Simulation summary

transition-state theory with Eckart tunneling on ωB97M-V//ωB97X-D3(BJ) predicts that the gas-phase ligand exchange MoH2Cp2 + Al(N(CH3)2)3 → MoH(N(CH3)2)Cp2 + AlH(N(CH3)2)2 (remark: not checked against measurements) has a log10 of the fraction of collisions leading to reaction at 100 °C (high-pressure limit) of -21.6, a log10 of the fraction of collisions leading to reaction at 200 °C (high-pressure limit) of -18.6, a log10 of the fraction of collisions leading to reaction at 300 °C (high-pressure limit) of -16.6 and a log10 of the fraction of collisions leading to reaction at 400 °C (high-pressure limit) of -15.2.

r2SCAN on HSE06 geometries gives the Sc–O complex (Sc_Si–O_i) in 4H-carborundum (4H polytype, charge 0, spin 1/2, on the quasi-cubic site of Si, about Cs symmetry, nucleus: Si with 4 C at 1.83 to 1.88 Å, 1.83 Å from the atom with the most spin, mean of 2 alike) (remark: the isotropic part lacks core polarization) an isotropic ²⁹Si hyperfine parameter A_iso of 28.1 MHz and a b(²⁹Si) (A∥ = a + 2b) of -0.87 MHz.

r2SCAN gives O vacancy in the vicinity of the a-SiO2/a-La2O3 interface (4.6 Å into the amorphous SiO2 from interface 2, at a site bonded to 2 Si, Fermi level at the VBM of amorphous La2O3, against O2 molecules) (remark: one site in one model; the defect moves or rebonds away from this site; not converged with the cell's size; an unsure charge correction; not checked against measurements) a formation energy (q = +2) of -0.23 eV.

r2SCAN on HSE06 geometries gives Ag on a lattice site (Ag_C) in cubic diamond (carbon) (charge +2, spin 1/2, about C3v symmetry, nucleus: C with 4 C at 1.52 to 1.54 Å, 5.45 Å from the atom with the most spin, mean of 3 alike) (remark: in a test radical the isotropic part was over 25% off the all-electron value) a ¹³C isotropic hyperfine parameter a_iso of 6.65 MHz and an axial component b of the carbon-13 hyperfine tensor (A∥ = a + 2b) of 1.05 MHz.

r2SCAN gives intergranular diffusion of Mg along the Σ5 (210)[001] symmetrical tilt boundary in fcc Cu (remark: this method missed its lab check; may depend on the cell's width) an activation energy in the easiest direction minus the bulk value of -0.45 eV and an activation energy in the easiest direction minus the bulk value, plus the segregation energy of -1.15 eV.

HSE06 on r2SCAN geometries predicts that Ge_i in a-SiOCN:H (11% H) (Fermi level at mid-gap) (remark: not checked against measurements; the glass is a bond-switching model; no lower charge was tried) has a stable charge state q of 0.00 e.

HSE06 on r2SCAN geometries predicts that an In atom (bonded to 6 O; to 5 O without the defect; 2.72 Å from the defect) at an O vacancy (charge 0; the missing O was bonded to 2 In and 1 Zn; nearest metals In at 1.9 Å, Zn at 2.3 Å, Zn at 2.6 Å, In at 2.7 Å and Zn at 3.2 Å) in amorphous In-Ga-Zn oxide (In:Ga:Zn = 2:1:2) (remark: such values missed their lab check, which had only other elements; a learned potential made the glass; it may ionize in a larger cell) has a QCC C_Q for In-115 of 315 MHz.

PBEsol predicts that intergranular diffusion of Ti along the Σ5 (210)[001] symmetrical tilt boundary in fcc Rh (remark: the same calculation in r2SCAN missed its lab check) has a total activation energy for diffusion along [001] of 2.07 eV, a total activation energy for diffusion along [1-20] of 2.39 eV, an activation energy in the easiest direction minus the bulk value of -2.01 eV and an activation energy in the easiest direction minus the bulk value, plus the segregation energy of -2.09 eV.

HSE06 on r2SCAN geometries gives the As vacancy at the perfect screw dislocation in gallium(III) arsenide (F-43m, No. 216) (Burgers vector 1/2⟨110⟩, line along ⟨110⟩, core structure: glide set, reconstructed with a double period, one defect per 16.0 Å of line) (remark: not checked against measurements) a charge transition level ε(-1/-3) in the bulk, relative to the VBM of 1.13 eV.

r2SCAN predicts that the Sc–N complex (Sc_Al–N_i) in aluminium nitride (charge -1, Cs symmetry, atom: the defect's N, with 1 N, 2 Al and 1 Sc as neighbours) has a largest eigenvalue of the on-site force-constant matrix (all other atoms held fixed) of 44.3 eV/Å², a self-force constant along the middle principal axis with the rest of the lattice frozen of 16.4 eV/Å² and a lowest eigenvalue of the single-atom Hessian (all other atoms frozen) of 13.3 eV/Å².

r2SCAN predicts that platinum dialuminide (Fm-3m, No. 225) (fluorite-type structure, in tension along [211], other stresses relaxed) has a separation of the neighboring aluminum atoms pulled apart most under tensile loading to 0% strain of 2.949 Å, a separation of the neighboring aluminum atoms pulled apart most under tensile loading to 1% strain of 2.978 Å, a separation of the neighboring aluminum atoms pulled apart most under tensile loading to 2.5% strain of 3.024 Å, a separation of the neighboring aluminum atoms pulled apart most under tensile loading to 5% strain of 3.119 Å and a separation of the neighboring aluminum atoms pulled apart most under tensile loading to 6.2% strain of 3.194 Å.

r2SCAN+rVV10 predicts that a C atom (bonded to 2 C and 2 Co) of intact adsorbed dicobalt hexacarbonyl tert-butylacetylene on bare monoclinic HfO2(-111) (coverage 0.76 per nm²) (remark: at best metastable, as a reacted form is lower) has a smallest bonded C–C distance of 1.34 Å, an upper end of the C–C bond-length range of 1.50 Å, a C-Co bond length (min) of 1.93 Å, a maximum C–Co bond length of 2.03 Å and a vertical distance above the highest heavy atom of the adsorbate-free surface of 4.1 Å.

harmonic transition-state theory on RPBE//rev-vdW-DF2 predicts that the surface reaction Hf(NH3)Br3_ads → Hf(NH3)Br2_ads + Br_ads on HfN(100), Hf/N termination has a log10 of the rate constant of the forward reaction in s⁻¹ at 200 °C of 9.5, a log10 of the rate constant of the forward reaction in s⁻¹ at 300 °C of 10.1, a log10 of the rate constant of the forward reaction in s⁻¹ at 400 °C of 10.4 and a log10 of the site-normalized backward rate constant in s⁻¹ at unit coverages, 300 °C of 7.8.

harmonic transition-state theory on r2SCAN+rVV10//rev-vdW-DF2 predicts that the reaction Ru(acac)2(CO)2* → Ru(acac)(CO)2* + acac* on Al-terminated RuAl(100) precovered with 2.5 CH3 per nm² (1.61 nm² cell, acac: acetylacetonate) (remark: the same calculation in rev-vdW-DF2 missed its lab check on clean surfaces' barriers; may be too fast, as any rise to the separated fragments isn't counted) has a log10 of the rate constant of the forward reaction in s⁻¹ at 200 °C of 4.5, a log10 of the rate constant of the forward reaction in s⁻¹ at 300 °C of 6.1 and a log10 of the rate constant of the forward reaction in s⁻¹ at 400 °C of 7.3.

RPBE ΔSCF on r2SCAN+rVV10 geometries gives a Hf atom (bonded to 4 N, and to N of the surface) of intact adsorbed Hf(NMe2)4 on clean cubic TaN(100) in a distorted geometry (coverage 0.65 per nm²) (remark: not checked against measurements; the thin slab distorts; the surface is metastable, as it has a lower form; the slab is probably too thin, so it may be 0.4 eV off; less sure for a transition metal in a compound) a ΔBE(Hf 4f7/2) + Φ(adsorbate-free surface), relative to Hf coordinated to 4 N in gaseous Hf(NMe2)4 of -1.06 eV.

PBEsol ΔSCF on r2SCAN+rVV10 geometries predicts that a surface O atom (bonded to Zn, and to Si of the adsorbate; accepting an H bond from O; 0.7 Å above the adsorbate-free surface's top heavy atom) beside reacted Si2Cl6 (split into Cl5Si2 (on O) and Cl (on Zn)) on hydroxylated w-ZnO(0001) with a bridging OH coverage of 5.6 nm⁻² (coverage 0.92 per nm²) (remark: its lab check passed, but had no case like this; the slab has an unscreened polarization field; the slab's own field lowers the top's lines by roughly 0.2 eV against the substrate's; other products may be lower) has an O 1s binding energy (referenced to the vacuum level of the adsorbate-free surface, calibrated to one measured line) of 534.27 eV and a ΔEB(O 1s) relative to the substrate line of 0.75 eV.

r2SCAN-D4//ωB97X-D3(BJ) predicts that the gas-phase dissociative ionization e⁻ + BMe2(SiMe3) → BMe2 + SiMe3⁺ + 2 e⁻ (remark: not checked against measurements) has a thermodynamic threshold energy at 0 K of 9.61 eV.

HISS gives one added water molecule (whole or as two hydroxyls) in amorphous Ga2O3 (remark: a learned potential made the glass; not checked against measurements, and a related check on crystals missed) a σ over void-adjacent sites of E(2 OH) − E(molecule) of 0.35 eV.

PBEsol gives Mo at the coherent interface of Ir(111) with Ru(0001) (one solute atom per 0.77 nm², matched at 1:1 surface cells, rotated by 0°, Ru strained by 0.5% and 0.5%) (remark: the same calculation in r2SCAN missed its lab check; an idealized interface, with no sites tried inside the Ru; the conductor would break within itself first) a Rice-Wang embrittlement energy per solute atom, signed negative for embrittlers and positive for cohesion enhancers, solute ending up on the Ir fracture surface of -0.45 eV.

RPBE-D3(0) on r2SCAN+rVV10 geometries predicts that one O atom on a free-standing graphene sheet with the six carbons of one ring removed (where it lands) has a largest antiparallel local magnetic moment (magnitude, within the PAW sphere) of 0.52 μ_B and a largest on-site moment in the PAW sphere, magnitude of 0.52 μ_B.

a mean-field microkinetic model on RPBE//rev-vdW-DF2 (worse than guessing on published processes) gives thermal ALD of TiSi2 on Si/Ti-terminated C54-TiSi2(131) (axes a < b < c) from TiF4, then SiH4 (doses: 10 Pa for 2 s then 100 Pa for 10 s, with 5 s purges) (remark: this model missed its lab check; some by-products' volatility is assumed; saturation is unsure, as dense layers rebuild the surface; self-limited growth) a net growth per cycle (GPC) of Si at 400 °C of 3.6 atoms/nm² and a net growth per cycle (GPC) of Ti at 400 °C of 1.8 atoms/nm².

r2SCAN gives the Al–Zr complex (Al_Sc–Zr_Sc) in bixbyite scandium(III) oxide (charge +1, on the Sc site with 6 O at 2.12 Å and the Sc site with 6 O at 2.08 to 2.16 Å) a q_Bader(O) for one atom 3.0 Å from the defect center of -1.46 e, a q_Bader(Sc) for one atom 3.7 Å from the defect center of 2.07 e, a q_Bader(O) for one atom 3.7 Å from the defect center (lower of 2 distinct values at this distance) of -1.46 e, a Bader charge on a single O atom at 3.7 Å from the defect centre, the higher of 2 distinct values there of -1.38 e, a q_Bader(Sc) for one atom 3.8 Å from the defect center of 2.08 e and a q_Bader(O) for one atom 3.8 Å from the defect center of -1.38 e.

rev-vdW-DF2 gives the reaction H2* + Cl* → HCl* + H* on Ru/Si-terminated CsCl-type RuSi(110) precovered with 8.2 Cl per nm² (0.97 nm² cell) (remark: not checked against measurements; the layer rearranges into a higher form than its reference, and a lower one may exist; the surface itself rearranges; the layer rearranges into a lower form than its reference; the layer has a lower arrangement that the search missed; the search may have missed a lower arrangement of the layer) a reaction energy relative to isolated adsorbed species, without coadsorbate interactions of 0.13 eV.

r2SCAN ΔSCF on HSE06 geometries predicts that an O atom (bonded to 3 Al at 1.77 to 1.81 Å; 4.1 Å from the defect's centre; 4.4 Å into the amorphous Al2O3 from the interface at the C face (000-1) of 4H-SiC) at an O vacancy (charge +2; 2.1 Å into the amorphous Al2O3 from the interface at the C face (000-1) of 4H-SiC) in a stack of Al2O3-covered 4H-SiC(0001) (remark: atoms' shifts narrowly missed their lab check; one small model of the interface; includes a wider rearrangement of the stack) has an O 1s binding energy shift with respect to the same atom without the defect of 1.89 eV.